TiGeTe6 in C2/m, No. 12; r2SCAN+rVV10; volume 31.1 Å³ per atom
Al3Be2Cu3Co4 in P4/mmm, No. 123; r2SCAN; formation energy -0.30 eV per atom
anatase TiO2 in I4_1/amd, No. 141; r2SCAN; net magnetic moment 0.00 μB per atom
Tl2HgSnS4 in I-42m; r2SCAN+rVV10; volume 25.5 Å³ per atom
GaZnLuO4 in P2/m, No. 10; r2SCAN; formation energy -2.58 eV per atom
Ga2La2I in P6_3/mmc, No. 194; anisotropic Eliashberg theory in PBEsol; superconducting temperature by anisotropic Eliashberg theory 0.0 K
cubic FeS2, temperature: 300, carriers: holes, doping: 19; strained cells' stresses (r2SCAN+rVV10); longitudinal modulus, as AMSET was given it 360 GPa
Au3Ag5S4 in R-3m, No. 166; r2SCAN; formation energy -0.15 eV per atom
BiLa2Te in R-3m, No. 166; PBEsol; logarithmic mean energy of the phonons that couple 10.8 meV; product of λ and the phonons' mean square energy 35 meV²
PtThSi3 in I4mm, No. 107; anisotropic Eliashberg theory in r2SCAN; superconducting temperature by anisotropic Eliashberg theory in r2SCAN 2.0 K
CdS2C2N2 in P2_1/c, No. 14; TASK; computed excess of the least direct gap over the band gap in TASK 0.08 eV
TiMoRe2 in Fm-3m; r2SCAN; net magnetic moment 0.00 μB per atom